First-principles data

| Compound | Space group | System | Theory | Remark | Result |
|---|---|---|---|---|---|
| InGa2BAs4 | Cm, no. 8 | (010) face, thickness t = 7.8 Å | DFT-LDA | - | calculated E_gap 0.90 eV |
| ordered Rb0.2Na0.8I | C2/m, no. 12 | - | r²SCAN+D3(BJ)-ATM | doubtful: it includes the strain energy of another functional's geometry | enthalpy of formation -1.70 eV per atom |
| KErTe2 | R-3m, no. 166 | (11-20) face, thickness t = 4.4 Å | DFT (PBEsol) | - | largest local magnetic moment (spin contribution) 2.660 Bohr magnetons |
| Ga5AlN6 | Pmm2, no. 25 | point defect Hg_Ga (site 1 of 3), 1 out of 20 | SOGGA11 | doubtful: it includes the strain energy of another functional's geometry | substitution energy 5.17 eV |
| Ti2NAs | R3m | (11-20) surface, 6.3 Å film | DFT-LDA | - | density of electronic states g(E) within roughly 0.2 eV on either side of the Fermi level 0.603 states/eV per atom |
| CoCu2Al | C2/m | (010) surface, 8.1 Å film | r²SCAN+rVV10 | - | density of electronic states g(E) within roughly 0.2 eV on either side of the Fermi level 0.393 states/eV per atom; spin polarization near the Fermi level -14.99 %; largest local magnetic moment (spin contribution) 1.861 Bohr magnetons |
| YScN2 | I41/amd | - | rev-vdW-DF2 | doubtful: it includes the strain energy of another functional's geometry | enthalpy of formation -1.98 eV per atom |
| MgPtIn | I4mm, no. 107 | (100) face, thickness t = 5.2 Å | BEEF-vdW | - | calculated E_gap 0.00 eV |
| Ta3Al2 | P4/mbm, no. 127 | (100) face, thickness t = 10.4 Å | DFT (PBEsol) | - | density of electronic states g(E) within roughly 0.2 eV on either side of the Fermi level 0.717 states/eV per atom |
| AgCo2GaF8 | Cmmm, no. 65 | neutral point defect Ga_Co, 24-atom supercell | HSE06 hybrid DFT | not the ground state; doubtful: the moment doesn't fit the electron count, so bands are partly filled on this k-mesh | calculated widest DOS gap near the Fermi level EF 1.212 eV; calculated energy of the lowest unoccupied state relative to the highest occupied state 0.000 eV; net spin magnetisation per cell 8.25 Bohr magnetons; largest local magnetic moment (spin contribution) 2.792 Bohr magnetons |
| SnBiSe3 | P21/m, no. 11 | (010) face, thickness t = 8.1 Å | DFT (PBEsol) | - | IP 4.88 eV |
| Ra2Sr4NiPdO10 | C2/m, no. 12 | - | r2SCAN meta-GGA | doubtful: it includes the strain energy of another functional's geometry | enthalpy of mixing ΔH_mix from the Immm end members RaSr2PdO5 and RaSr2NiO5 0.456 meV per atom |
| Y2SnN | R-3m | (11-20) surface, 7.0 Å film | DFT (PBEsol) | - | density of electronic states g(E) within roughly 0.2 eV on either side of the Fermi level 0.584 states/eV per atom |
| AgCuIn2TeS3 | Cm, no. 8 | - | r2SCAN meta-GGA | - | enthalpy of mixing ΔH_mix from the I-42m end members AgCuIn2S4 and AgCuIn2Te4 22.61 meV per atom |
| LaZnC | C2/m, no. 12 | - | HSEsol | - | density of electronic states g(E) within roughly 0.4 eV on either side of the Fermi level 0.568 states/eV per atom |
| HgCr2Se4 | I41/amd | - | r2SCAN meta-GGA | - | cell parameter a 7.657 Å; c lattice constant 10.82 Å |
| Co2CuAl2 | I4/mmm, no. 139 | (110) face, thickness t = 4.0 Å | r2SCAN meta-GGA | doubtful | electron work function 4.52 eV |
| Ca2MgMoO6 | Fm-3m, no. 225 | - | PET-MAD-S 1.6 (machine-learned potential) | - | V/N 11.7 Å^3/atom |
| Sr2Bi3 | Pnna, no. 52 | (001) face, thickness t = 6.6 Å | HSE06 hybrid DFT | - | electron work function 3.60 eV |
| Rh5NiAl6 | Immm, no. 71 | - | LDA (VWN) | doubtful: the average over energy may be far from the value at the Fermi level itself, and can even change the other way | density of electronic states g(E) within roughly 0.4 eV on either side of the Fermi level 0.403 states/eV per atom |
| Ba4SrGaAl5 | P-6m2, no. 187 | - | DFT-LDA | - | density of electronic states g(E) within roughly 0.4 eV on either side of the Fermi level 0.670 states/eV per atom |
| La3Pd2CuAl3 | P31m, no. 157 | point defect Y_La, 1 out of 9 | DFT (PBEsol) | - | density of electronic states g(E) within roughly 0.4 eV on either side of the Fermi level 0.548 states/eV per atom |
| Sc6Ir5 | Immm, no. 71 | - | DFT (PBEsol) | - | incompressibility 152 GPa |
| Co4PdAl5 | P4/mmm, no. 123 | (110) face, thickness t = 7.9 Å | r2SCAN meta-GGA | - | surface energy per unit area 2.28 J m⁻² |
| Zr2Rh2Ag | P4/mbm, no. 127 | - | sX-LDA | - | calculated E_gap 0.00 eV |
| EuTiO3Cl | C2/m, no. 12 | (100) face, thickness t = 9.3 Å | r2SCAN meta-GGA | - | magnetic moment 1.00 μB/atom |
| MgAg2SiSSe3 | Cm, no. 8 | (010) face, thickness t = 8.1 Å | HSE06 hybrid DFT | - | EA 3.88 eV |
| Bi4TeSeS | P21/m, no. 11 | - | r²SCAN+D3(BJ) | - | avg. distance from Se to its 3 NNs 2.876 Å; avg. distance from Te to its 3 NNs 3.051 Å |
| LaFeAl2O6 | R3 | - | WC | not the ground state | largest local magnetic moment (spin contribution) 3.955 Bohr magnetons |
| yttrium hexaboride (YB6) | Pm-3m, no. 221 | point defect F_B, 1 out of 24 | DFT (PBEsol) | doubtful | substitution energy -0.28 eV |
| FePt3Ni12 | Fmmm, no. 69 | point defect Co_Ni (next to 8 Ni and 4 Pt), 1 out of 24 | r2SCAN meta-GGA | - | cell parameter a 7.208 Å; unit-cell parameter b 7.212 Å; c lattice constant 14.38 Å; mean distance between the dopant and its 12 nearest neighbours 2.561 Å; ΔV_atom/V_atom 0.088 % |
| Pb3SeTe2 | Pmmn, no. 59 | (010) face, thickness t = 12.7 Å | rSCAN | - | IP 4.73 eV |